DFT results

At the r2SCAN meta-GGA level, Ru2Rh (space group C2/c) (-1.2% uniaxial strain along [001]) shows a lattice constant a of 8.108 Å, a cell length b of 4.702 Å, a lattice constant c of 5.015 Å, a theoretical density of 12.47 g/cm^3, an average distance from each atom to its closest neighbor of 2.627 Å and a shortest Ru nearest-neighbour distance of 2.626 Å.